DFT results

Compound & Symmetry & Case & lab value & Method & Remark & Result \\
\hline
LiRhSe2 & P-3m1 & - & - & GGA-PBEsol & - & ΔEf -0.76 eV/atom \\
TiVO4 & Pmn21 & on the lattice of VWO4 & - & GGA-PBEsol & - & vL (polycrystal) 6.678 km/s; aggregate shear-wave velocity VS 3.845 km/s; Debye characteristic temperature from elastic data 568.8 K \\
SnFe₃ & P6₃/mmc, hexagonal & - & a = 5.46 Å (hP8) & GGA-PBEsol & - & lattice parameter a 5.351 Å; lattice constant c 4.254 Å; density 9.012 g/cm³; ⟨dNN⟩ 2.499 Å; shortest bond length from Sn to its first coordination sphere 2.679 Å; distance from tin to the furthest atom in its first coordination sphere 2.711 Å \\
Ga₂InB₂P₅ & R3m, rhombohedral & - & - & r2SCAN meta-GGA & - & ΔEf -0.14 eV/atom \\
ZrMgLiNaSe₄ & P2/m, monoclinic & -1.5% uniaxial strain along [100] & - & r2SCAN meta-GGA & - & effective mass of electrons 0.49 m0 \\
Ag₂S₃ & Immm, orthorhombic & - & - & r²SCAN+SOC & - & ΔEf 0.26 eV/atom \\
HgS & P3m1, trigonal & - & HgS (α (trigonal)): band gap 2.0 eV & HSE06 hybrid DFT & - & computed band gap 0.41 eV \\
Rb₂I₃BrF₂ & I4mm, tetragonal & on the lattice of Cs2I3BrF2 & - & GGA-PBEsol & - & computed minimum vertical band gap 1.278 eV \\
AuAgS & Ima2, orthorhombic & P1 order with 50% unlike pairs & - & TASK & - & computed band gap 0.83 eV \\
ordered TiAl₁.₅In₀.₅N₃ & P1, triclinic & - & - & HSE06 hybrid DFT & - & computed minimum vertical band gap 1.042 eV \\
Al₄SiO₈ & C2/m, monoclinic & -3.6% biaxial strain in the (001) plane & - & GGA-PBEsol & doubtful: two programs disagree under PBEsol & energy relative to the unstrained structure 28.38 meV per atom \\
NbAlO₄ & P2₁2₁2, orthorhombic & - & - & DSH & - & computed minimum vertical band gap 4.859 eV \\
TiWNi2Al4 & Pmm2 & - & - & r2SCAN meta-GGA & - & volume 13.8 Å³/atom \\
NiCo₂Ti₃ & C2/c, monoclinic & - & - & MACE-MPA-0 (machine-learned potential) & - & volume 13.5 Å³/atom \\
Sn₂AgSe₃ & C2/c, monoclinic & - & - & WC & - & DOS within ~0.4 eV of EF 0.373 states/eV per atom \\
c-TiS₂ & - & +3.38% shear strain between [001] and [110] & - & rSCAN & - & energy relative to the unstrained structure 3.004 meV per atom; shearing stress 1.474 GPa \\